{"compound": "IGZO (InGaZnO4)", "space_group": "P2/m, No. 10", "system": "In vacancy, Ga and Zn ordered in rows, charge -2, spin 1/2, on the In site with 6 O at a mean 2.19 Å, about Cs symmetry, nucleus: In with 6 O at 2.13 to 2.23 Å, 5.07 Å from the atom with the most spin, mean of 2 alike", "method": "HSE06", "remark": "the isotropic part lacks core polarization", "smallest-magnitude principal value of the ¹¹⁵In hyperfine tensor [MHz]": -5.81, "indium-115 hyperfine tensor eigenvalue with the second-largest absolute value [MHz]": -6.44, "¹¹⁵In hyperfine A-tensor eigenvalue with the largest absolute value [MHz]": -6.62}